Q: What does rev-vdW-DF2//r2SCAN+rVV10 give for the etch step (*O)3Si(OSi(CH3)3) + HF(g) + H2O(g) → (*O)2SiF(OSi(CH3)3) + *OH + H2O(g) (HF breaking the Si-O back bond, with H2O as the proton's relay) on a-SiO₂ slab with a trimethylsilyloxy surface density of 2.1/nm² and a surface OH density of 2.1/nm² (Si site with initial Si-O bond lengths of 1.59, 1.61, 1.65 and 1.65 Å, cleavage of the 1.61 Å bond, 1.45 nm² surface cell) (remark: not checked against measurements; one patch of a glass that a learned potential made; one site of one small amorphous model)?
A: The combined adsorption energy E_ads of both molecules in the pre-reaction complex (negative if favourable) is -1.08 eV, the net energy change from isolated reactants to isolated products is -0.15 eV, the reaction energy from separated reactants to separated products at the most favorable site found is -1.42 eV and the reaction energy ΔE_r (free reactants to adsorbed products, desorption excluded) is -0.59 eV.